Calculated properties

hexagonal EuCuSi (space group P6$_{3}$/mmc) was studied in r2SCAN, where its maximum local magnetic moment equals 6.71 μB, its magnetization equals 0.00 T, its absolute spin polarisation at the Fermi level equals 0.0 % and its energy by which FM order is favored over the best competing order equals -6 meV per magnetic atom.
Within r²SCAN+rVV10, orthorhombic PbNi$_{2}$TeO$_{6}$ (space group Cmcm) is found to have a ΔE$_{f}$ of -1.24 eV per atom.
Within r2SCAN, rhombohedral TiTa$_{2}$C$_{2}$ (space group R$\bar{3}$m) is found to have a ΔE$_{f}$ of -0.85 eV per atom.
cubic Tl$_{2}$CdPdF$_{6}$ (space group Fm$\bar{3}$m) was studied in r2SCAN, where its total magnetic moment per atom equals 0.00 μ_B/atom.